Calculations on B3 Pt7 Rh1 in No. 8 with DFT (r2SCAN) yield a L* of 80, a redness (a*) of 1, a CIE b* of 3 and a chroma C* of 4. Calculations on Ga3 Mg1 Rh4 in No. 47 with DFT (r2SCAN) yield a L* of 76, a redness (a*) of 0.00, a CIE b* of 0.00 and a chroma C* of 0.00.